First-principles data

substitution of H2O in [CeF2(H2O)6]²⁺ by F⁻ to give [CeF3(H2O)5]⁺ in water; LC-ωPBE-D3(BJ)/SMD//B3LYP-D4 with no outer waters (remark: the same calculation in ωB97M-V/SMD missed its lab check; the method's mean absolute error on like measurements is 8.8 log units); log K for binding at 25 °C 21.1
complex formation equilibrium [Ga(C2H8N2)(H2O)4]³⁺ + C2H8N2 ⇄ [Ga(C2H8N2)2(H2O)2]³⁺ + 2 H2O in aqueous medium, ligand, in any protonation state: ethylenediamine; LC-ωPBE-D3(BJ)/SMD//B3LYP-D4 with no outer waters (remark: the same calculation in ωB97M-V/SMD missed its lab check; the method's mean absolute error on like measurements is 8.8 log units); log K for binding at 25 °C 18.7
reaction of [Cu(H2O)6]²⁺ with C5H5N in water to give [Cu(C5H5N)(H2O)4]²⁺ and 2 H2O, ligand, in any protonation state: pyridine; PBE0-D3(BJ)/SMD//B3LYP-D4 with 12 explicit outer waters (remark: the same calculation in ωB97M-V/SMD missed its lab check; the method's mean absolute error on like measurements is 2.2 log units); log K for binding at 25 °C 7.5
reaction [Cd(NH2OH)(H2O)5]²⁺ + NH2OH ⇌ [Cd(NH2OH)2(H2O)5]²⁺ in aqueous solution, ligand, in any protonation state: hydroxylamine; LC-ωPBE-D3(BJ)/SMD//B3LYP-D4 with no outer waters (remark: the same calculation in ωB97M-V/SMD missed its lab check; the method's mean absolute error on like measurements is 8.8 log units); log K for binding at 25 °C -0.6
aqueous-phase ligand substitution [Cu(H2O)6]²⁺ + C4H5NO4²⁻ → [Cu(C4H5NO4)(H2O)3] + 3 H2O, ligand, in any protonation state: iminodiacetate; ωB97M-V/SMD//B3LYP-D4 with no outer waters (remark: this method missed its lab check; the method's mean absolute error on like measurements is 8.1 log units); log K for binding at 25 °C 26.7; ΔG°_rxn(25 °C) -152.4 kJ/mol
substitution equilibrium [Fe(H2O)6]³⁺ + Cl⁻ ⇄ [FeCl(H2O)5]²⁺ + H2O in aqueous medium; PBE0-D3(BJ)/SMD//B3LYP-D4 with 12 explicit outer waters (remark: the same calculation in ωB97M-V/SMD missed its lab check; the method's mean absolute error on like measurements is 2.2 log units); log K for binding at 25 °C 1.1
aqueous-phase ligand substitution [Ca(H2O)9]²⁺ + C4H4O6²⁻ → [Ca(C4H4O6)(H2O)5] + 4 H2O, ligand, in any protonation state: L-tartrate; r²SCAN-D4/SMD//B3LYP-D4 with no outer waters (remark: the same calculation in ωB97M-V/SMD missed its lab check; the method's mean absolute error on like measurements is 8.8 log units); log K for binding at 25 °C 9.4
[Zn(H2O)6]²⁺ + C3H6NO2⁻ = [Zn(C3H6NO2)(H2O)4]⁺ + 2 H2O (aqueous), ligand, in any protonation state: β-alaninate; LC-ωPBE-D3(BJ)/SMD//B3LYP-D4 with no outer waters (remark: the same calculation in ωB97M-V/SMD missed its lab check; the method's mean absolute error on like measurements is 8.8 log units); log K for binding at 25 °C 14.0
formation of [Fe(C2H3N3)(H2O)5]³⁺ from [Fe(H2O)6]³⁺ and C2H3N3 in water with loss of H2O, ligand, in any protonation state: 1,2,4-triazole; PBE0-D3(BJ)/SMD//B3LYP-D4 with no outer waters (remark: the same calculation in ωB97M-V/SMD missed its lab check; the method's mean absolute error on like measurements is 8.8 log units); log K for binding at 25 °C 2.5
reaction [InCl4(H2O)2]⁻ + Cl⁻ ⇌ [InCl5(H2O)]²⁻ + H2O in aqueous solution; r²SCAN-D4/SMD//B3LYP-D4 with no outer waters (remark: the same calculation in ωB97M-V/SMD missed its lab check; the method's mean absolute error on like measurements is 8.8 log units); log K for binding at 25 °C 2.5
[Co(H2O)6]²⁺ + C2H4NO2⁻ = [Co(C2H4NO2)(H2O)4]⁺ + 2 H2O (aqueous), ligand, in any protonation state: acetohydroxamate; PBE0-D3(BJ)/SMD//B3LYP-D4 with no outer waters (remark: the same calculation in ωB97M-V/SMD missed its lab check; the method's mean absolute error on like measurements is 8.8 log units); log K for binding at 25 °C 16.0
aqueous-phase ligand substitution [Mn(H2O)6]²⁺ + C6H4O2²⁻ → [Mn(C6H4O2)(H2O)4] + 2 H2O, ligand, in any protonation state: catecholate; r²SCAN-D4/SMD//B3LYP-D4 with no outer waters (remark: the same calculation in ωB97M-V/SMD missed its lab check; the method's mean absolute error on like measurements is 8.8 log units); log K for binding at 25 °C 22.5
the aqueous equilibrium [Ru(NH2OH)(H2O)5]³⁺ + NH2OH ⇌ [Ru(NH2OH)2(H2O)4]³⁺ + H2O, ligand, in any protonation state: hydroxylamine; ωB97M-V/SMD//B3LYP-D4 with no outer waters (remark: this method missed its lab check; the method's mean absolute error on like measurements is 8.1 log units); log K for binding at 25 °C 8.7; ΔG°_rxn(25 °C) -49.4 kJ/mol
reaction of [Ru(H2O)6]³⁺ with C7H5N2⁻ in water to give [Ru(C7H6N2)(OH)(H2O)4]²⁺ and H2O, ligand, in any protonation state: benzimidazole; PBE0-D3(BJ)/SMD//B3LYP-D4 with 12 explicit outer waters (remark: the same calculation in ωB97M-V/SMD missed its lab check; the method's mean absolute error on like measurements is 2.2 log units); log K for binding at 25 °C 21.4
[Ni(H2O)6]²⁺ + H3SiO4⁻ = [Ni(H3SiO4)(H2O)5]⁺ + H2O (aqueous), ligand, in any protonation state: silicate; r²SCAN-D4/SMD//B3LYP-D4 with no outer waters (remark: the same calculation in ωB97M-V/SMD missed its lab check; the method's mean absolute error on like measurements is 8.8 log units); log K for binding at 25 °C 11.1
[Ni(H2O)6]²⁺ + C4H2O4²⁻ = [Ni(C4H2O4)(H2O)5] + H2O (aqueous), ligand, in any protonation state: maleate; PBE0-D3(BJ)/SMD//B3LYP-D4 with no outer waters (remark: the same calculation in ωB97M-V/SMD missed its lab check; the method's mean absolute error on like measurements is 8.8 log units); log K for binding at 25 °C 12.8
the aqueous equilibrium [Ga(H2O)6]³⁺ + C2H4N4 ⇌ [Ga(C2H4N4)(H2O)5]³⁺ + H2O, ligand, in any protonation state: 3-amino-1,2,4-triazole; r²SCAN-D4/SMD//B3LYP-D4 with no outer waters (remark: the same calculation in ωB97M-V/SMD missed its lab check; the method's mean absolute error on like measurements is 8.8 log units); log K for binding at 25 °C 3.2
formation of [Fe(C3H4N2)2(H2O)4]³⁺ from [Fe(C3H4N2)(H2O)5]³⁺ and C3H4N2 in water with loss of H2O, ligand, in any protonation state: imidazole; r²SCAN-D4/SMD//B3LYP-D4 with 12 explicit outer waters (remark: the same calculation in ωB97M-V/SMD missed its lab check; the method's mean absolute error on like measurements is 1.9 log units); log K for binding at 25 °C 4.2
the aqueous equilibrium [Mn(H2O)6]²⁺ + C3H3N2⁻ ⇌ [Mn(C3H4N2)(OH)(H2O)4]⁺ + H2O, ligand, in any protonation state: pyrazole; PBE0-D3(BJ)/SMD//B3LYP-D4 with 12 explicit outer waters (remark: the same calculation in ωB97M-V/SMD missed its lab check; the method's mean absolute error on like measurements is 2.2 log units); log K for binding at 25 °C 7.0
[Sr(H2O)9]²⁺ + C2H4NO2⁻ = [Sr(C2H4NO2)(H2O)7]⁺ + 2 H2O (aqueous), ligand, in any protonation state: glycinate; r²SCAN-D4/SMD//B3LYP-D4 with 12 explicit outer waters (remark: the same calculation in ωB97M-V/SMD missed its lab check; the method's mean absolute error on like measurements is 1.9 log units); log K for binding at 25 °C -3.2
[Mg(H2O)6]²⁺ + NO3⁻ = [Mg(NO3)(H2O)5]⁺ + H2O (aqueous), ligand, in any protonation state: nitrate; LC-ωPBE-D3(BJ)/SMD//B3LYP-D4 with no outer waters (remark: the same calculation in ωB97M-V/SMD missed its lab check; the method's mean absolute error on like measurements is 8.8 log units); log K for binding at 25 °C 0.1
[Ni(H2O)6]²⁺ + H2PO4⁻ = [Ni(H2PO4)(H2O)5]⁺ + H2O (aqueous), ligand, in any protonation state: phosphate; ωB97M-V/SMD//B3LYP-D4 with 12 explicit outer waters (remark: this method missed its lab check; the method's mean absolute error on like measurements is 1.8 log units); log K for binding at 25 °C 2.0; ΔG°_rxn(25 °C) -11.4 kJ/mol
complexation reaction [FeF2(H2O)4] + F⁻ ⇌ [FeF3(H2O)3]⁻ + H2O in aqueous solution; PBE0-D3(BJ)/SMD//B3LYP-D4 with 12 explicit outer waters (remark: the same calculation in ωB97M-V/SMD missed its lab check; the method's mean absolute error on like measurements is 2.2 log units); log K for binding at 25 °C -1.4
complexation reaction [TiF4(H2O)2] + F⁻ ⇌ [TiF5(H2O)]⁻ + H2O in aqueous solution; ωB97M-V/C-PCM//B3LYP-D4 with no outer waters (remark: the same calculation in ωB97M-V/SMD missed its lab check); log K for binding at 25 °C 19.8
reaction of [Ga(H2O)6]³⁺ with C3H3N2⁻ in water to give [Ga(C3H4N2)(OH)(H2O)4]²⁺ and H2O, ligand, in any protonation state: pyrazole; r²SCAN-D4/SMD//B3LYP-D4 with 12 explicit outer waters (remark: the same calculation in ωB97M-V/SMD missed its lab check; the method's mean absolute error on like measurements is 1.9 log units); log K for binding at 25 °C 12.7
reaction of [Ga(H2O)6]³⁺ with C2F3O2⁻ in water to give [Ga(C2F3O2)(H2O)5]²⁺ and H2O, ligand, in any protonation state: trifluoroacetate; PBE0-D3(BJ)/SMD//B3LYP-D4 with no outer waters (remark: the same calculation in ωB97M-V/SMD missed its lab check; the method's mean absolute error on like measurements is 8.8 log units); log K for binding at 25 °C 6.5
the aqueous equilibrium [Zn(H2O)6]²⁺ + C6H4NO2⁻ ⇌ [Zn(C6H4NO2)(H2O)4]⁺ + 2 H2O, ligand, in any protonation state: picolinate; ωB97M-V/SMD//B3LYP-D4 with no outer waters (remark: this method missed its lab check; the method's mean absolute error on like measurements is 8.1 log units); log K for binding at 25 °C 11.7; ΔG°_rxn(25 °C) -66.7 kJ/mol
reaction [Ni(H2O)6]²⁺ + N2H4 ⇌ [Ni(N2H4)(H2O)5]²⁺ + H2O in aqueous solution, ligand, in any protonation state: hydrazine; PBE0-D3(BJ)/SMD//B3LYP-D4 with no outer waters (remark: the same calculation in ωB97M-V/SMD missed its lab check; the method's mean absolute error on like measurements is 8.8 log units); log K for binding at 25 °C 7.0
reaction [Cu(NH3)4(H2O)]²⁺ + NH3 ⇌ [Cu(NH3)5]²⁺ + H2O in aqueous solution; ωB97M-V/SMD//B3LYP-D4 with 12 explicit outer waters (remark: this method missed its lab check; the method's mean absolute error on like measurements is 1.8 log units); log K for binding at 25 °C 1.4; ΔG°_rxn(25 °C) -7.9 kJ/mol
ligand substitution [Cu(H2O)4]⁺ + H2NSO3⁻ → [Cu(H2NSO3)(H2O)3] + H2O in aqueous solution, ligand, in any protonation state: sulfamate; LC-ωPBE-D3(BJ)/SMD//B3LYP-D4 with no outer waters (remark: the same calculation in ωB97M-V/SMD missed its lab check; the method's mean absolute error on like measurements is 8.8 log units); log K for binding at 25 °C 4.0
substitution equilibrium [Ga(H2O)6]³⁺ + Br⁻ ⇄ [GaBr(H2O)5]²⁺ + H2O in aqueous medium; ωB97M-V/C-PCM//B3LYP-D4 with no outer waters (remark: the same calculation in ωB97M-V/SMD missed its lab check); log K for binding at 25 °C 10.8
substitution equilibrium [Al(H2O)6]³⁺ + Br⁻ ⇄ [AlBr(H2O)5]²⁺ + H2O in aqueous medium; ωB97M-V/SMD//B3LYP-D4 with 12 explicit outer waters (remark: this method missed its lab check; the method's mean absolute error on like measurements is 1.8 log units); log K for binding at 25 °C -6.9; ΔG°_rxn(25 °C) 39.4 kJ/mol